r2SCAN run on Bi2OS2 (Cmc21) (remark: signs depend on the cell's orientation) finished: Pockels tensor component r33 (electronic part) = -3.11 pm/V, Pockels tensor component r42 (electronic part) = 0.89 pm/V, Pockels tensor component r23 (electronic part) = 0.77 pm/V, Pockels tensor component r51 (electronic part) = 0.45 pm/V, Pockels tensor component r13 (electronic part) = 0.34 pm/V